Computed values

transition-state theory on r2SCAN+rVV10 gives the reaction Mg(C5H5)2(g) → MgC5H5* + C5H5* (dissociative adsorption; MgC5H5 goes to the Ga atom and C5H5 to the As atom) at two top atoms that face each other across a trough (bare Ga and bare As) on clean (110)-oriented GaAs surface (surface supercell of 1.35 nm²) (remark: this method missed its lab check on barriers; a lower path may exist) a log10[k(400 °C)/s⁻¹], starting from an intermediate of -4.6, a log10[k(550 °C)/s⁻¹], starting from an intermediate of -1.3 and a log10[k(700 °C)/s⁻¹], starting from an intermediate of 1.0.
transition-state theory on r2SCAN+rVV10 predicts that the reaction O-H* + O-PO(OMe)2* → (O)2PO(OMe)* + MeOH (later ligand exchange; following O-H* + PO(OMe)3 → O-PO(OMe)2* + MeOH; the grafted P is bonded to one O of the surface) on amorphous SiO2 with 4.1 OH per nm² (1.45 nm² cell) (remark: this method missed its lab check on barriers; one patch of a glass that a learned potential made) has a decimal log of the per-second rate constant for surmounting the reaction barrier at 100 °C of -16.9, a decimal log of the per-second rate constant for surmounting the reaction barrier at 200 °C of -11.0, a decimal log of the per-second rate constant for surmounting the reaction barrier at 300 °C of -7.1 and a decimal log of the per-second rate constant for surmounting the reaction barrier at 400 °C of -4.4.
transition-state theory on HSE06-D3(BJ)//r2SCAN+rVV10 with a ωB97M-V cluster correction predicts that the reaction Si-H* + InCp → Si-In* + CpH (ligand exchange on a hydrogen-ended surface) on Si(100)-(2×1) with a monolayer of hydrogen (one H on every dimerized Si) (simulation cell of area 1.18 nm²) (remark: not checked against measurements) has a log10 k for the surface reaction of the adsorbed reactant (k in s⁻¹, 300 °C) of 0.0 and a log10 k for the surface reaction of the adsorbed reactant (k in s⁻¹, 400 °C) of 1.9.
transition-state theory on HSE06-D3(BJ)//r2SCAN+rVV10 gives the etch step (*N)2(*NH)SiF + HF(g) + H2O(g) → (*N)2SiF2···*NH2 + H2O(g) (HF adding across the Si-N back bond (to *NH), with H2O as the proton's relay; biaxially strained by -2%) on β-Si₃N₄(0001) (NH₂: 6.0 nm⁻², NH: 6.0 nm⁻²) (in-plane cell area of 1.44 nm²) (remark: r2SCAN+rVV10 missed its lab check on barriers; other bonds change too; the products lie above the transition state) a log₁₀ of the surface reaction rate constant k (s⁻¹) from the adsorbed state at 25 °C of -11.8, a log₁₀ of the surface reaction rate constant k (s⁻¹) from the adsorbed state at 250 °C of -1.5 and a log₁₀ of the surface reaction rate constant k (s⁻¹) from the adsorbed state at 600 °C of 4.0.
transition-state theory on r2SCAN+rVV10 gives the reaction PH2* → PH* + H* (decomposition of an adsorbed fragment; the group's H moves to a surface Ge atom that is two bonds from its site, and its P atom bonds to a surface Ge atom that is two bonds from its site) at the two atoms of one dimer (Ge-PH2 and Ge-H) on otherwise clean Ge(001)-2×1, strained by −3.0% in its plane (2.41 nm² cell) (remark: this method missed its lab check on barriers; may be too high, as neighbouring dimers tilt alike at a saddle) a log10 of k in 1/s for the activated step at a temperature of 300 °C of 2.2, a log10 of k in 1/s for the activated step at a temperature of 400 °C of 3.8 and a log10 of k in 1/s for the activated step at a temperature of 500 °C of 5.0.
transition-state theory on r2SCAN+rVV10 gives the reaction O-H* + O-AlBr2* → (O)2AlBr* + HBr (later ligand exchange; following O-H* + AlBr3 → O-AlBr2* + HBr; the grafted Al is bonded to one O and two OH of the surface) on hydroxylated α-Al2O3(0001), with 15.3 bridging OH per nm² (1.37 nm² cell) (remark: this method missed its lab check on barriers; the products lie above the transition state) a log10 of k in 1/s for the activated step at a temperature of 100 °C of 8.5, a log10 of k in 1/s for the activated step at a temperature of 200 °C of 9.4, a log10 of k in 1/s for the activated step at a temperature of 300 °C of 10.0 and a log10 of k in 1/s for the activated step at a temperature of 400 °C of 10.4.
transition-state theory on rev-vdW-DF2//r2SCAN+rVV10 gives the etch step *NbF + *F → NbF2(g) (the Nb is an adatom, and takes F from the terrace) on Nb(110) with a terrace F density of 3.3 per nm² (cell area 1.23 nm²) (remark: not checked against measurements; a higher saddle may lie on the way; the products lie above the transition state) a log10 of the rate constant of the barrier-crossing step at 25 °C, with k in s⁻¹ of 7.4, a log10 of the rate constant of the barrier-crossing step at 250 °C, with k in s⁻¹ of 9.8 and a log10 of the rate constant of the barrier-crossing step at 600 °C, with k in s⁻¹ of 11.1.
transition-state theory on rev-vdW-DF2//r2SCAN+rVV10 gives the reaction TiCl4 → TiCl3* + Cl* (dissociative adsorption) on clean InP(110) (surface supercell of 1.47 nm²) (remark: r2SCAN+rVV10 missed its lab check on barriers) a log10 k (s⁻¹) for barrier crossing from the adsorbed state, 100 °C of 10.4, a log10 k (s⁻¹) for barrier crossing from the adsorbed state, 200 °C of 10.9, a log10 k (s⁻¹) for barrier crossing from the adsorbed state, 300 °C of 11.2 and a log10 k (s⁻¹) for barrier crossing from the adsorbed state, 400 °C of 11.5.
transition-state theory on HSE06-D3(BJ)//r2SCAN+rVV10 gives the reaction O-SnMe3* + H2O → O-SnMe2(OH)* + CH4 (co-reactant's ligand exchange; following O-H* + SnMe4 → O-SnMe3* + CH4; the grafted Sn is bonded to one O of the surface) on hydroxylated bixbyite In₂O₃(111) surface with a bridging OH density of 3.4 nm⁻² (surface supercell of 1.78 nm²) (remark: r2SCAN+rVV10 missed its lab check on barriers; a higher saddle may lie on the way; the barrier may be largely the molecule's release from another site) a log10 k (s⁻¹) for barrier crossing from the adsorbed state, 400 °C of 0.0.
transition-state theory on HSE06-D3(BJ)//r2SCAN+rVV10 gives the reaction GaCl3(g) → GaCl2* + Cl* (dissociative adsorption; GaCl2 goes to the In atom and Cl to the N atom) at two top atoms that face each other across a trough (bare In and bare N) on clean InN(10-10) (1.61 nm² cell) (remark: r2SCAN+rVV10 missed its lab check on barriers; a carrier lies partly on the slab's underside; its electronic state is in doubt) a log10 k (s⁻¹) for barrier crossing from the adsorbed state, 400 °C of -7.0, a log10 k (s⁻¹) for barrier crossing from the adsorbed state, 550 °C of -3.3 and a log10 k (s⁻¹) for barrier crossing from the adsorbed state, 700 °C of -0.7.
transition-state theory on HSE06-D3(BJ)//r2SCAN+rVV10 gives the reaction Cl* + H* → HCl(g) (recombinative desorption) at the two atoms of one dimer (Si-Cl and Si-H) on otherwise clean Si₀.₅Ge₀.₅(001)(2×1) (surface supercell of 2.46 nm²) (remark: r2SCAN+rVV10 missed its lab check on barriers; a lower path may exist; one random arrangement of the alloy; the saddle may be that of another motion) a log10 of k in 1/s for the activated step at a temperature of 400 °C of -5.8, a log10 of k in 1/s for the activated step at a temperature of 600 °C of -1.0, a log10 of k in 1/s for the activated step at a temperature of 800 °C of 2.0 and a log10 of k in 1/s for the activated step at a temperature of 1000 °C of 4.1.
transition-state theory on RPBE//r2SCAN+rVV10 predicts that the ligand transfer O* + Hacnac → O-H* + acnac* (acnac = 4-iminopent-2-en-2-olate), which hands acnac to a top Hf atom (originally bonded to 6 O) on bare (-111) surface of monoclinic HfO₂ (cell area 1.31 nm²) (remark: not checked against measurements; the barrier may be largely the molecule's release from another site) has a log10 k (k in s⁻¹) at 150 °C, starting from the adsorbed state of 8.0, a log10 k (k in s⁻¹) at 250 °C, starting from the adsorbed state of 8.9 and a log10 k (k in s⁻¹) at 350 °C, starting from the adsorbed state of 9.5.
transition-state theory on RPBE//r2SCAN+rVV10 predicts that the reaction Bi (adatom) + P (top layer) → Bi (top layer) + P (adatom) (an adatom's exchange into the top layer) on clean (110)-oriented InP surface (surface supercell of 1.47 nm²) (remark: not checked against measurements) has a log10 of k in 1/s for the activated step at a temperature of 400 °C of 4.7, a log10 of k in 1/s for the activated step at a temperature of 550 °C of 6.2 and a log10 of k in 1/s for the activated step at a temperature of 700 °C of 7.3.
transition-state theory on r2SCAN+rVV10 gives the reaction CCTBA → CO* + C11H10Co2O5* (dissociative adsorption) on clean TiN(100) (surface supercell of 1.16 nm²) (remark: this method missed its lab check on barriers) a log10 k (s⁻¹) for barrier crossing from the adsorbed state, 100 °C of 1.8, a log10 k (s⁻¹) for barrier crossing from the adsorbed state, 200 °C of 4.3, a log10 k (s⁻¹) for barrier crossing from the adsorbed state, 300 °C of 5.9 and a log10 k (s⁻¹) for barrier crossing from the adsorbed state, 400 °C of 7.0.